Computed values

| compound | symmetry | case | functional | principal ¹⁷O hyperfine value (smallest in size) [MHz] | principal ¹⁷O hyperfine value (middle in size) [MHz] | principal ¹⁷O hyperfine value (largest in size) [MHz] | core-polarization part of the isotropic ¹⁷O hyperfine coupling [MHz] |
|---|---|---|---|---|---|---|---|
| monoclinic HfO2 | P21/c | Os on Hf's site, charge +2, spin 1, about C1 symmetry, nucleus: O with 1 Os at 1.97 Å and 2 Hf at 2.12 Å, 1.97 Å from the atom with the most spin | hybrid DFT (HSE06) | 1.31 | -2.03 | -12.7 | 2.90 |